compound, case, theory, remark, tungsten-183 isotropic HFCC [MHz]
2H-AlN, "substitutional W on the Al site (W_Al), charge +1, spin 1, about C3v symmetry, nucleus: W with 5 N at 1.97 to 2.72 Å, part of the defect and with the most spin", PBEsol on HSE06 geometries, "transition-metal guests' couplings missed their lab check; much of the isotropic part may be the PAW potential's error; the PAW potential made test molecules' isotropic parts too large; the orbital term is left out, and may be large; the isotropic part lacks core polarization", -83.4